| Compound | Symmetry | Case | Theory | Remark | Result |
|---|---|---|---|---|---|
| orthorhombic Cu5Pt5Y2 | Pmmm | neutral Pt on the Y site (6-fold site), simulation box of 24 atoms | PBEsol | - | mean density of states in a window of roughly ±0.4 eV centred on EF 0.546 states/eV per atom |
| tetragonal V5Se4 | I4/m | Y at the vanadium position (12-fold site), site fraction 1/15 | r2SCAN-L | doubtful: it includes the strain energy of another functional's geometry | substitutional energy 1.55 eV |